α-cristobalite SiO2(101) slab with single (Q3) silanols at a coverage of 4.9 nm⁻², C atom (in C6H17HfN2Se; bonded to 3 H and N; one of 2 alike) of the adsorbed product of the step O-Hf(NEtMe)3* + H2Se → O-Hf(NEtMe)2(SeH)* + HNEtMe (earlier: Hf(NEtMe)4 binds at O-H and loses NEtMe as HNEtMe), coverage 0.61 per nm² / HSE06 ΔSCF on r2SCAN+rVV10 geometries (remark: not checked against measurements; the product may have lower forms) / core-level C 1s binding-energy shift (relative to C bonded to 3 H and N in gaseous Hf(NEtMe)4) -0.15 eV